Computed values

Calculations on a 2D sheet of PtS₂ (platinum sulfide) (bilayer, 0° twist, S atop Pt) with HSE06@PBE yield an ionization potential (IP) of 6.49 eV. Calculations on a sheet of SnSe2 (two layers, turned 180°, Se over Se) with HSE06@PBE yield an ionization potential (IP) of 6.44 eV. Calculations on a 2D sheet of WS₂ (tungsten sulfide) (180°-twisted bilayer, S-on-S stacking) with PBE+D3(BJ) yield an ionization potential (IP) of 5.47 eV. With r2SCAN+D3(BJ), we obtain for a 2D sheet of BiSbSeTe₂ (bilayer, 0° twist, Te atop Se) (remark: doubtful) an ionization potential (IP) of 5.06 eV. With DFT (LDA), we obtain for a 2D sheet of HfSe₂ (hafnium selenide) an ionization potential (IP) of 5.56 eV. Calculations on a 2D sheet of InTe (indium telluride) (two monolayers in the same orientation, tellurium above tellurium) with PBE+D3(BJ) yield an ionization potential (IP) of 5.19 eV. With DFT (LDA), we obtain for a 2D sheet of GeBi₂SeTe₃ (remark: doubtful) an ionization potential (IP) of 4.95 eV. Calculations on a 2D sheet of ScSbTe₃ (180°-twisted bilayer, Te-on-Te stacking) with PBE+D3(BJ) (remark: doubtful) yield an ionization potential (IP) of 3.52 eV.